{"compound": "MnCo5Ga2", "space_group": "R-3m", "method": "DFT-r2SCAN", "formation energy [eV/atom]": -0.19}
{"compound": "Ag4Sn", "space_group": "I4/m", "method": "r²SCAN+rVV10", "net magnetic moment [μB/atom]": 0.00}
{"compound": "Mg4PdGa3(110) slab", "space_group": "Pmm2", "method": "DFT-r2SCAN", "surface energy [J/m2]": 0.80}
{"compound": "TiV2O4", "space_group": "Fd-3m", "system": "(100) surface", "method": "r²SCAN+rVV10", "remark": "about 1.1 eV more on a face of like energy", "semilocal electron affinity [eV]": 2.56, "semilocal ionisation energy [eV]": 3.37}
{"compound": "Ag8Ga7AlSe8S8", "space_group": "P1", "method": "r²SCANh", "volume [Å³/atom]": 23.0}
{"compound": "Sc4O(010) slab", "space_group": "Cmce", "method": "DFT-r2SCAN", "surface energy [J/m2]": 1.31}
{"compound": "CaO2", "space_group": "C2/c", "method": "DFT-r2SCAN", "volume [Å³/atom]": 12.3}
{"compound": "La27Pt17Ge", "space_group": "P1", "method": "DFT-r2SCAN", "remark": "the magnetic order is undecided", "largest atomic moment [μB]": 0.03, "magnetisation [T]": 0.01, "size of the spin polarisation at Fermi level [%]": 1}
{"compound": "Cu2MoO5", "space_group": "C2/m", "method": "DFT-r2SCAN", "density [g/cm³]": 4.72, "energy above competing phases [meV/atom]": 31, "cohesive energy [eV/atom]": 4.85}
{"compound": "Cu2CdGeTe2S2", "space_group": "C2", "method": "a fit to the RPA's screening (on r²SCAN's bands)", "inverse range of the screening [Å⁻¹]": 1.22}
{"compound": "Tl3TaSe4", "space_group": "I-43m", "method": "DFT-r2SCAN", "electrons' distance to the next band at their edge [eV]": 0.14, "holes' least distance to the next band, among the states near their edge [eV]": 0.00, "hole mass in the lightest direction [mₑ]": 0.95, "hole mass in the heaviest direction [mₑ]": 0.95, "distance from the holes' edge to the other spin's [eV]": 0.00, "holes' distance to the next band at their edge [eV]": 0.32}
{"compound": "MnCrF5", "space_group": "C2/c", "method": "r²SCAN+U", "elongation of the equilibrium shape": 1.27, "flatness of the equilibrium shape": 1.05, "share of the equilibrium shape on its main form of face [%]": 48, "mean surface energy of the equilibrium shape [J/m²]": 0.63, "formation energy of a 5 nm particle [eV per atom]": -2.922, "sphericity of the equilibrium shape": 0.88}
{"compound": "Zn8InGa15O32", "space_group": "R-3m", "method": "r²SCANh", "calculated band gap [eV]": 4.02}
{"compound": "antiperovskite Ca3PbN", "method": "DFT-r2SCAN", "formation energy [eV/atom]": -0.93}
{"compound": "La3MgBi5", "space_group": "P6_3/mcm", "system": "H_i", "method": "r²SCAN+rVV10", "binding energy of one added H atom [eV]": -0.39, "volume that one added H atom takes up [Å³]": 7.8, "change of the cell's net moment with one H atom added [μB]": 0.00}
{"compound": "MgSn2O5", "space_group": "Cmcm", "method": "the study of doping limits (r²SCAN, against HSE06's band edges)", "n-type doping limit below the conduction-band bottom [eV]": -0.589, "p-type doping limit above the valence-band top [eV]": 1.73}
{"compound": "2H-CuAlO2", "method": "DD-r²SCANH with spin-orbit coupling", "calculated band gap [eV]": 3.99}
{"compound": "La16RuO16Se3S8(100) slab", "space_group": "Cm", "method": "DFT-r2SCAN", "surface energy [J/m2]": 0.65}
{"compound": "pyrochlore Sc2Si2O7", "space_group": "Fd-3m", "system": "interstitial Mg", "method": "the study of a defect in DD-RSH-CAM (with r²SCAN's lattice and size correction)", "defect's donor level by DD-RSH-CAM, below the conduction-band bottom [eV]": 1.19, "defect's deepest level by DD-RSH-CAM, from the nearer band edge [eV]": 1.47}
{"compound": "SrCuTe2", "space_group": "P4/nmm", "method": "DFT-r2SCAN", "formation energy [eV/atom]": -0.96}
{"compound": "Ag2Te4O11(001) slab", "space_group": "P-1", "method": "HSE06, as a correction to r²SCAN", "electron affinity by HSE06 [eV]": 3.71, "ionisation energy by HSE06 [eV]": 6.61}
{"compound": "In26BN27", "space_group": "F-43m", "method": "r²SCANh", "density [g/cm³]": 6.92, "energy above competing phases [meV/atom]": 82}
{"compound": "distorted infinite-layer CaFeO2", "method": "r²SCAN+U+rVV10", "net magnetic moment [μB/atom]": 0.00}
{"compound": "ZnMnS2", "space_group": "P3m1", "method": "r²SCAN+rVV10", "density [g/cm³]": 3.78, "energy above competing phases [meV/atom]": 18, "cohesive energy [eV/atom]": 3.85}
{"compound": "Sr3Ni4Cu2P6", "space_group": "Immm", "method": "DFT-r2SCAN", "bulk modulus [GPa]": 85}
{"compound": "Ba2Ag2Se3", "space_group": "R-3m", "method": "DFT-HSE06", "calculated least direct gap [eV]": 2.13}
{"compound": "CdSnSbP", "space_group": "Cc", "method": "r²SCAN+rVV10", "volume [Å³/atom]": 29.4}
{"compound": "Pd5PtSi", "space_group": "P4/mmm", "method": "DFT-r2SCAN", "calculated band gap [eV]": 0.00}
{"compound": "TiO(SO4)", "space_group": "C2/c", "system": "(111) surface plane", "method": "r²SCAN+rVV10", "remark": "perhaps lowered by a distortion", "surface energy [J/m2]": 0.83}
{"compound": "TiFe6Ge6", "space_group": "P6/mmm", "system": "(0001) surface", "method": "DFT-r2SCAN", "adsorption energy of whole H2O in r2SCAN [eV]": -0.28}
{"compound": "ZnNiGe2O6(010) slab", "space_group": "C2/c", "method": "the study of adsorption in HSE06+D4 (starting from r²SCAN's structures)", "adsorption energy of OH by HSE06+D4 [eV]": 1.48}
{"compound": "Li2ZrI6", "space_group": "P-31m", "method": "r²SCAN+rVV10", "formation energy [eV/atom]": -1.22}